Calculated properties

1. otherwise H-terminated Si(001)-2×1, band of the Si-Cl stretch of Cl bonded to Si (mixed with the antisymmetric Si-C stretch of C bonded to four Si; skeletal bend at C bonded to four Si; the higher in wavenumber of 2 such; one mode per cell) at the reacting site after the step SiH2Cl2(g) → SiH2Cl* + Cl* (at the two atoms of one dimer (bare Si and bare C)), computational cell 2.4 nm² in area: PBEsol (remark: the product may have lower forms) harmonic normal-mode frequency 584 cm⁻¹
2. (101) surface of α-cristobalite SiO2 with 4.9 Q³ silanols/nm², gain peak (mostly the bend of NH bonded to Hf and N) in the infrared difference spectrum (after less before, reacting groups only, field normal to the surface, 20 cm-1 line width) of the step O-HfCl3* + N2H4 → O-HfCl2(NHNH2)* + HCl (earlier: HfCl4 binds at O-H and loses Cl as HCl), computational cell 1.6 nm² in area: r²SCAN+rVV10 (remark: such values missed their lab check in r2SCAN+rVV10; the product may have lower forms) harmonic normal-mode frequency 1349 cm⁻¹